Computed values

| Formula | Symmetry | Theory | Remark | Result |
|---|---|---|---|---|
| orthorhombic GaAl$_2$Sb$_3$ | C222, orthorhombic | hybrid DFT (HSE06) | doubtful: it includes the strain energy of another functional's geometry | formation energy -0.3 eV per atom |
| AgIn | P63/mmc | rSCAN | - | volume 23 Å³ per atom |
| orthorhombic CsO$_2$Cl | Cmcm, orthorhombic | hybrid DFT (HSE06) | - | computed band gap 4.2 eV |
| tetragonal Co$_2$AlSi | P4/mmm, tetragonal | GAM | - | volume 11 Å³ per atom |